We ran r²SCAN on r²SCAN+rVV10 geometries on a surface O atom (bonded to Si, and to Mo of the adsorbate; accepting an H bond from O; 1.0 Å below the adsorbate-free surface's top heavy atom) beside the adsorbed product of the step O-H* + (O)2MoCl3* → (O)3MoCl2* + HCl (earlier: MoCl5 binds at O-H and loses Cl as HCl, then the grafted group loses Cl as HCl to another O-H) on a-SiO₂ (4.1 OH/nm²) (0.69 nm⁻² coverage) (remark: one small patch, and a learned potential made the glass; the surface is metastable, as it has a lower form; the product may have lower forms) and found that its ground-state q_Bader(O) is -1.41 e and its net Bader charge of the core-ionized oxygen atom, core-hole charge included is -0.85 e. When a surface O atom (bonded to H and 2 Hf; donating an H bond to I; 0.1 Å above the adsorbate-free surface's top heavy atom) beside reacted HI (split into I (on Hf) and H (on O)) on pristine monoclinic HfO₂(1̄11) (0.76 nm⁻² coverage) is calculated with r²SCAN on r²SCAN+rVV10 geometries (remark: other products may be lower), the ground-state q_Bader(O) is -1.32 e and the net Bader charge of the core-ionized oxygen atom, core-hole charge included is -0.83 e. When a native O interstitial paired with Hf replacing Al in alpha-aluminum(III) oxide (R3̄c) (charge -1, atom: O with 2 Al at 1.79 to 1.83 Å, 1 Hf at 1.99 Å and 2 O at 2.16 to 2.21 Å, 2.0 Å from the defect) is calculated with r2SCAN meta-GGA, the O Bader charge q (ground state) is -1.50 e and the defect-induced change in the Bader charge on oxygen is 0.17 e.